Simulation summary

## Ba3Ga3Sr (No. 194)
r²SCAN results
interband ε_2 at 3 eV: 13
interband ε_2 at 5 eV: 3.7

## LaAuS2 (C2/m)
r2SCAN+rVV10 results
ΔE(VB1–VB2): 0.03 eV